DFT results

Calculations on Nb₂WTiO₈ (Pm) with MACE-MPA-0 (machine-learned potential) yield a softest optical mode frequency at q = 0 (negative if unstable) of -54.81 cm⁻¹.
Calculations on 1T-platinum diselenide (uniaxial strain ε = -1% along [11̄00]) with PBE+D3(BJ) yield a softest optical mode frequency at q = 0 (negative if unstable) of 158.2 cm⁻¹.
With PET-OMAD-S (machine-learned potential), we obtain for PbGeCSi (P3m1) a softest optical mode frequency at q = 0 (negative if unstable) of 48.30 cm⁻¹.
Calculations on Mg₄Se₃Te (P3m1) (uniaxial strain ε = +1.6% along [11̄00]) with PBEsol yield a softest optical mode frequency at q = 0 (negative if unstable) of 32.92 cm⁻¹, an average ε∞ of 5.019 and a static refractive index n(0) averaged over directions of 2.240.
Calculations on HgZnTe₂ (P3m1) (uniaxial strain ε = +1% along [0001]) with PET-OMat-S (machine-learned potential) yield a softest optical mode frequency at q = 0 (negative if unstable) of 28.66 cm⁻¹.
With PET-OMat-S (machine-learned potential), we obtain for osbornite (titanium nitride) (uniaxial ε_[001] = +1%, ε⊥ = 0) a softest optical mode frequency at q = 0 (negative if unstable) of 459.5 cm⁻¹.
Calculations on BaCaMn₂O₆ (P4/mmm) with PBE (remark: not the ground state) yield a softest optical mode frequency at q = 0 (negative if unstable) of -253.3 cm⁻¹.
Calculations on ZnSnSb2 (I-42d) with PBEsol yield a softest optical mode frequency at q = 0 (negative if unstable) of 42.80 cm⁻¹.
Calculations on trigonal tellurium with r2SCAN+D3(BJ) yield a softest optical mode frequency at q = 0 (negative if unstable) of 89.49 cm⁻¹.
With SevenNet-0+D3(BJ) (machine-learned potential), we obtain for InGaSeTe (R3m) (ε_biax = -3% in the (0001) plane, all other strains zero) a softest optical mode frequency at q = 0 (negative if unstable) of 27.68 cm⁻¹.
Calculations on HgZnS2 (P3m1) (at 3 GPa) with PBE yield a softest optical mode frequency at q = 0 (negative if unstable) of 67.70 cm⁻¹.
Calculations on Li₂GeO₃ (lithium metagermanate) (Cmc2₁) (biaxial ε∥ = +0.5%, (010) plane) with PET-OMat-S+D3(BJ) (machine-learned potential) yield a softest optical mode frequency at q = 0 (negative if unstable) of 150.2 cm⁻¹.